Calculated properties

formula, theory, scattering efficiency of the most intense Raman band [×10⁻⁹ per cm per sr], total Raman scattering efficiency [×10⁻⁹ per cm per sr]
CsCl-type HfPt, DFT (r2SCAN), 0, 0